Calculated properties

optB88-vdW//r2SCAN+rVV10 run on bare W(110), reaction Mo(cht)(CO)3 → Mo(cht)(CO)2* + CO* (Mo(cht)(CO)3 = tricarbonyl(cycloheptatriene)molybdenum) at a full inhibitor layer of butanal (bound by butanal → C4H7O* + ½ H2; 4.0 per nm²), 1.48 nm² cell (remark: not checked against measurements; from a constrained structure, not a true saddle; the inhibitors move aside, over an unknown barrier) finished: apparent activation energy relative to the separated reactants = 1.19 eV, reaction barrier from the adsorbed state = 1.90 eV, TS energy on the inhibited surface relative to that on the uninhibited surface, each at its best site = 6.01 eV
rev-vdW-DF2//r2SCAN+rVV10 run on TiN(111), with a full layer of O in the places of the next N, and H on one O in three, carrying the product of O-H* + Ru(dmbd)(CO)3 → O-Ru(CO)3(dmbd·H)*, reaction Ru(CO)3(dmbd·H)* + H2 → RuH(CO)3(dmbd·H)* + H* (with that H on an atom that held the fragment), supercell area of 0.93 nm² (remark: not checked against measurements) finished: apparent activation energy relative to the separated reactants = 0.01 eV, ΔEr for forming the adsorbed products from the non-interacting reactants = -0.36 eV
RPBE//r2SCAN+rVV10 run on clean platinum (111) surface, reaction Ru(acac)2(CO)2 → C12H13O6Ru* + H* (by C-H scission; Ru(acac)2(CO)2 = bis(acetylacetonato)dicarbonylruthenium), supercell area of 1.67 nm² (remark: r2SCAN+rVV10 missed its lab check on barriers; its electronic state is in doubt) finished: apparent activation energy relative to the separated reactants = 1.96 eV
r2SCAN+rVV10 run on clean ruthenium (0001) surface, reaction [C7H7N]H* + Ru(EtCp)2 → [C7H7N]Ru(EtCp)* + EtCpH (Ru(EtCp)2 = bis(ethylcyclopentadienyl)ruthenium) at a full inhibitor layer of p-toluidine (bound by toluidine → C7H8N* + ½ H2; 1.9 per nm²), supercell area of 1.57 nm² (remark: not checked against measurements) finished: apparent activation energy relative to the separated reactants = 2.23 eV, reaction barrier from the adsorbed state = 3.11 eV, ΔEr for forming the adsorbed products from the non-interacting reactants = 2.16 eV, reaction energy to the fully separated products, referenced to the separated reactants = 1.79 eV